First-principles data

- VMo3Te8 [Pm, #6], Br_Te defect (site 4 of 8), substitution level 1/16: PET-OMAD-S (machine-learned potential) (remark: doubtful: it includes the strain energy of another functional's geometry) substitutional energy -0.38 eV
- Zr3Ta2C5 [C2/m, #12], Na_Zr defect (site 2 of 2), substitution level 1/9: GGA-PBEsol (remark: doubtful: it includes the strain energy of another functional's geometry) substitutional energy 4.97 eV
- TlGaSeTe [R3m, #160], Bi_Te defect, substitution level 1/7: PET-MAD-S 1.6+D3(BJ) (machine-learned potential) substitutional energy 0.95 eV
- Ga4As3Sb [R3m, #160], Te_As defect (site 2 of 3), substitution level 1/12: PET-MAD-S 1.6 (machine-learned potential) substitutional energy 0.35 eV
- SnPtS2Se2 [P3m1, #156], P_Se defect (site 1 of 2), substitution level 1/8: rev-vdW-DF2 substitutional energy 1.46 eV
- Mg2PdAg [Cmmm, #65], Cd_Ag defect, (110)-oriented, in-plane biaxial strain of +1.2%, 1 of 8 sites doped: PW91 (remark: doubtful: it includes the strain energy of another functional's geometry) substitutional energy 0.17 eV
- Cd2SSe [P3m1, #156], Sb_Se defect (site 1 of 3), substitution level 1/9: DFT-LDA (remark: doubtful: it includes the strain energy of another functional's geometry) substitutional energy 2.13 eV
- SnGeO4 [P-42_1m, #113], Bi_Sn defect, substitution level 1/4: GGA-PBE (remark: doubtful: it includes the strain energy of another functional's geometry) substitutional energy 2.87 eV
- Mg2AsI [P3m1, #156], Au_Mg defect (3-fold site), at a (0001) biaxial strain of -0.75% (ordered structure's axes), site fraction 1/18: r²SCAN substitutional energy 2.00 eV
- Ge7Si [Amm2, #38], Sb_Si defect, substitution level 1/4: GGA-PBEsol (remark: doubtful) substitutional energy 0.66 eV
- NbSiC2 [R3m, #160], Bi_Si defect, substitution level 1/7: GGA-PBEsol substitutional energy 3.16 eV
- Se [P3121], I substituting for Se, under -1% of biaxial strain in the (0001) plane, 1 in 27: r²SCAN (remark: doubtful: it includes the strain energy of another functional's geometry) substitutional energy 0.67 eV
- Ta2NbIr [Fm-3m], Hf substituting for Nb, 1 in 8: GGA-PBEsol substitutional energy 0.70 eV
- HfZr3N4 [Cmmm], Ti substituting for Hf, 1 in 4: PET-OMat-S (machine-learned potential) substitutional energy 0.39 eV
- Cu2HgBr4 [I-42m, #121], Bi_Hg defect, substitution level 1/5: DFT-LDA (remark: doubtful: it relaxed to a cell whose proportions differ from the given one's by over 8%) substitutional energy 1.04 eV
- Al3SbAs2 [Imm2], S substituting for Sb, 1 in 5: GGA-PBEsol substitutional energy -0.53 eV